Calculated properties

formula  symmetry  method  mixing enthalpy with respect to Pmn21 Cd₄SSe₃ and Pmn21 Cd₄STe₃ [meV per atom]
ordered CdS₀.₂₅Te₀.₃₇₅Se₀.₃₇₅  P1, #1  vdW-DF-C09  4.042